Computed values

According to r2SCAN, LaS2Sc (#166) has a ΔE_f of -2.24 eV/atom.
According to r2SCAN+rVV10, HgInNi6 (#187) has a ΔE_f of 0.07 eV/atom.
At the r2SCAN level, IrPtZn2 (#225) shows a ΔE_f of -0.41 eV/atom.
According to r2SCAN, Cu3Hf3NiW2 (#107) has a ΔE_f of -0.18 eV/atom.
At the r2SCAN+rVV10 level, La2Th (Immm) shows a ΔE_f of 0.05 eV/atom.
According to r2SCAN, Hf2Si2V (#127) has a ΔE_f of -0.78 eV/atom.
According to HSE06, AlB2GaO6 (#148) has a ΔE_f of -2.53 eV/atom.
According to r2SCAN, Ba3(BO3)2 (R-3c) has a ΔE_f of -3.02 eV/atom.
According to HSE06, Si40C39 (I-4) has a ΔE_f of -0.22 eV/atom.
At the r2SCAN+rVV10 level, Mg2Rh (#139) shows a ΔE_f of -0.40 eV/atom.
According to r2SCAN, In4Nb7Mo5O24 (Amm2) has a ΔE_f of -2.18 eV/atom.
At the PBEsol level, CsN36Si18Ta5W4 (#174) shows a ΔE_f of -1.14 eV/atom.